Calculations on In2PSb (space group R3m) (+3% shear strain between [1-100] and [11-20]) with vdW-DF yield an energy relative to the unstrained cell of 1.936 meV/atom and a shear stress of 0.636 GPa. With MS2, we obtain for hexagonal TaWS₂Se₂ (space group No. 187) (applied [112̄0]–[0001] shear of +3.38%) a density of states within about 0.2 eV of the Fermi level of 0.437 states/eV per atom. Calculations on trigonal Zn₂SSe (space group No. 156) ((0001) in-plane biaxial strain of +1%) with PET-OMAD-S (machine-learned potential) yield an energy relative to the unstrained cell of 1.823 meV/atom and a mean in-plane stress, positive in tension of 1.372 GPa. Calculations on InAlPSb (space group R3m) (+4.5% biaxial strain in the (0001) plane) with LDA yield a volume of 28.1 Å³ per atom. As measured, AgCl (Fm-3m) has an electronic permittivity of 3.9. As measured, AgCl (chlorargyrite, Fm-3m) has a refractive index of 2.071 (at 589 nm). With GGA-PBEsol, we obtain for zinc blende silver monochloride (remark: doubtful) a mean electronic relative permittivity of 4.211 and a long-wavelength refractive index (mean over directions) of 2.052. Calculations on cubic VMg₄N₄ (space group No. 215) ((001) in-plane biaxial strain of +2.4%) with MACE-MPA-0 (machine-learned potential) yield an energy relative to the unstrained cell of 11.84 meV/atom and a mean in-plane stress, positive in tension of 6.223 GPa. Calculations on MgNiH2 (space group P4/mmm) (+3% biaxial strain in the (001) plane) with GGA-PBEsol yield a lattice constant a of 3.350 Å, a lattice constant c of 3.075 Å, a density of 4.091 g/cm³, a mean distance to the nearest neighbour of 1.825 Å, a shortest distance from Ni to its first shell of neighbours of 1.675 Å and a longest distance from Ni to its first shell of neighbours of 1.675 Å. With HSE06, we obtain for hexagonal Mn₂In₂N₃Cl₃ (space group No. 187) a net moment of 0.73 μB per atom.